DFT results

trigonal In2FeCo9N3 (P-3m1, No. 164) by DFT (PBEsol) → net magnetic moment 0.81 μB per atom
AlB2-type MnB2 by HSE12s (remark: not the ground state) → net magnetic moment 1.29 μB per atom [experimental value: saturation moment per atom = 0.0833 μB (AlB2 type, bulk magnetic measurements)]
monoclinic LaV2O6 (C2/m, No. 12), under biaxial strain of +1.5% in the (010) plane by DFT (PBEsol) → net magnetic moment 0.11 μB per atom
orthorhombic MnCo5 (Cmmm, No. 65) by mBEEF → net magnetic moment 2.00 μB per atom
orthorhombic MnB4 (Immm, No. 71) by DFT (PBEsol) → net magnetic moment 0.11 μB per atom
orthorhombic CrSn2TaO8 (Immm, No. 71) by HSEsol → net magnetic moment 0.25 μB per atom
Ba3Mn2FeO9 (P3m1) by DFT (PBEsol) → net magnetic moment 0.27 μB per atom
Mn2IrCo2PdGa2 (P-4m2), at 2 GPa by r2SCAN meta-GGA → net magnetic moment 1.18 μB per atom
PtNi8 (I4/mmm) by r2SCAN meta-GGA → net magnetic moment 0.71 μB per atom
trigonal ReMo2Se4Te2 (P3m1, No. 156) by rev-vdW-DF2 → net magnetic moment 0.04 μB per atom
NaNdO2 (R-3m) by DFT (PBEsol) → net magnetic moment 0.75 μB per atom
CrRh2Pb (I4/mmm), +2% biaxial strain in the (001) plane by TM → net magnetic moment 0.00 μB per atom
monoclinic RbH3Cu2S2O10 (C2/m, No. 12), same cell size and shape as KH3Cu2S2O10 by r2SCAN meta-GGA → net magnetic moment 0.11 μB per atom
Ti3Cu4 (I4/mmm), -2.4% biaxial strain in the (001) plane by r2SCAN meta-GGA → net magnetic moment 0.07 μB per atom
trigonal Ba2PbMnO6 (P-3m1, No. 164), spiral order, spins rotating in 120° steps by DFT (PBEsol) → net magnetic moment 0.00 μB per atom
monoclinic FeCo3Si2 (C2/m, No. 12), ordered C2/m structure with 47% unlike-atom pairs by HSE06 hybrid DFT → net magnetic moment 1.17 μB per atom